We ran HSE06 hybrid DFT on Cu2O (dicopper oxide) (P6422) and found that its computed VBM–CBM gap is 0.1 eV. When Cu2O (Pn-3m) is measured, the band gap is 2.2 eV (direct).

When CoBe3S4 (P-43m) is calculated with HSE06 hybrid DFT, the computed VBM–CBM gap is 3.0 eV.

When Al2MgAs2 (R-3m) is calculated with HSE06 hybrid DFT, the computed VBM–CBM gap is 0.1 eV.

When Mg4SiS6 (Cc) is calculated with HSE06 hybrid DFT, the computed VBM–CBM gap is 3.8 eV.

We ran HSE06 hybrid DFT on BiSbTe4 (P3m1) (remark: without spin-orbit coupling) and found that its computed VBM–CBM gap is 0.7 eV.

When Al3Ga2LiO8 (P4332) is calculated with HSE06 hybrid DFT, the computed VBM–CBM gap is 5.9 eV.

When GaRu4TaTiGe (P4/mmm) is calculated with HSE06 hybrid DFT, the computed VBM–CBM gap is 0.2 eV.

When In2S15 (R3) is calculated with HSE06 hybrid DFT, the computed VBM–CBM gap is 2.7 eV.

When NaBeSb (P63/mmc) is calculated with HSE06 hybrid DFT, the computed VBM–CBM gap is 1.5 eV.

When ScSe2 (C2/m) is calculated with HSE06 hybrid DFT, the computed VBM–CBM gap is 0.9 eV.

When ZnKAs (P63/mmc) is calculated with DD-RSH-CAM with spin-orbit coupling, the computed VBM–CBM gap is 1.4 eV.

When HgBr2 (mercury(II) bromide) (P-3m1) is calculated with HSE06 hybrid DFT, the computed VBM–CBM gap is 2.6 eV. In experiments on HgBr2 (Cmc21), the band gap is 3.5 eV (end member of Hg(BrxI1-x)2).

We ran HSE06 hybrid DFT on BiScSe3 (P21/m) and found that its computed VBM–CBM gap is 1.5 eV.

We ran r²SCAN+rVV10 on TbTlSe2 (R-3m) (remark: 4f levels left out) and found that its computed VBM–CBM gap is 1.4 eV.

When ErCuO2 (P63/mmc) is calculated with HSE06 hybrid DFT (remark: 4f levels left out), the computed VBM–CBM gap is 4.0 eV.

When CdGa6As4Se4 (F-43m) is calculated with DD-r²SCANH with spin-orbit coupling, the computed VBM–CBM gap is 0.8 eV.

When SnMgLi (F-43m) is calculated with r²SCAN+rVV10, the computed VBM–CBM gap is 0.0 eV.

We ran DD-r²SCANH with spin-orbit coupling on BeLiSb (F-43m) and found that its computed VBM–CBM gap is 1.4 eV.

We ran DD-r²SCANH with spin-orbit coupling on SnTl2TeS2 (Cmcm) and found that its computed VBM–CBM gap is 1.3 eV.

We ran HSE06 hybrid DFT on V3Al2Na3O12 (Ia-3d) and found that its computed VBM–CBM gap is 4.9 eV.

When ordered Hg0.25Zn0.75CN2 (I-42m) is calculated with r2SCAN meta-GGA, the computed VBM–CBM gap is 2.2 eV.

We ran r²SCAN+rVV10 on Cd4Mg7Ag2I18Br6 (P312) and found that its computed VBM–CBM gap is 3.0 eV.

When PdRb6Ge4Cl24 (C2/m) is calculated with HSE06 hybrid DFT, the computed VBM–CBM gap is 2.9 eV.

When BaO (barium monoxide) (P4/nmm) is calculated with HSE06 hybrid DFT, the computed VBM–CBM gap is 4.8 eV. Experimentally, BaO (Fm-3m) has a band gap of 3.8 eV.